DFT results

Q: What does DFT-r2SCAN give for LaCuRhGe2 in I-4m2?
A: The formation energy per atom is -0.7 eV atom⁻¹.

Task: estimate the MACE-MPA-0+D3(BJ) (machine-learned potential) result for orthorhombic K₂Li₂SnTe₄ in Fmm2.
Answer: formation energy per atom -0.8 eV atom⁻¹

Q: What does r2SCAN+D3(BJ) give for a sheet of GdSI in Pmmn (1 layer) (remark: doubtful: it includes the strain energy of another functional's geometry)?
A: The formation energy per atom is -2.1 eV atom⁻¹.

Task: estimate the DFT-PBEsol result for tetragonal Ni₄Zn₃Ge in I4/mmm.
Answer: formation energy per atom -0.3 eV atom⁻¹